compound	space group	system	functional	distance from the Cl atom to its nearest neighbour, P (charge +1) [Å]	distance from the Cl atom to its nearest neighbour, Ga (charge -1) [Å]
zinc-blende GaP	F-43m	interstitial Cl	r²SCAN	2.20	2.39